First-principles data

Crystal; System; Method; Remark; Kinetic isotope effect on the reverse rate, hydrogen over deuterium (at 125 °C); Kinetic isotope effect on the reverse rate, hydrogen over deuterium (at 400 °C)
Si_3≡Si• centre near the interface of SiO2 on Si0.75Ge0.25(001) strained to Si; 0.8 Å into the Si0.75Ge0.25 from interface 2, total charge +1, reaction: Si-H → H in one of that atom's back bonds; r²SCAN + harmonic transition-state theory; "one path at one site in one model; the products have a lower arrangement; only H's modes are counted; no tunnelling; the same calculation in HSE06 missed its lab check"; 1.4; 1.4
vacant O site near the boundary between non-crystalline HfO2 and non-crystalline SiO2; 5.6 Å into the amorphous HfO2 from interface 2, total charge +1, reaction: H in the O vacancy → the vacancy + H on a nearby anion; r²SCAN + harmonic transition-state theory; "one path at one site in one model; the products have a lower arrangement; only H's modes are counted; no tunnelling; not checked against measurements"; 3.1; 2.2
dangling bond on an N atom bonded to three Ga, near the HfO2–GaN(0001) interface; 1.2 Å into the GaN from interface 2, the N face, (000-1), of GaN against HfO2, total charge 0, reaction: N• + H2 → N-H + H; r²SCAN + harmonic transition-state theory; "one path at one site in one model; the released atom ends up bonded, not free; the products have a lower arrangement; only H's modes are counted; no tunnelling; not checked against measurements"; 10.0; 3.7
Ge dangling-bond defect of the Ge_2O≡Ge type near the interface of Al2O3 on Ge(001); 0.3 Å into the Ge from interface 2, the lower (001) face of Ge against Al2O3, total charge 0, reaction: Ge-H → H in one of that atom's back bonds; r²SCAN + harmonic transition-state theory; "one path at one site in one model; the products have a lower arrangement; only H's modes are counted; no tunnelling; not checked against measurements"; 1.4; 1.4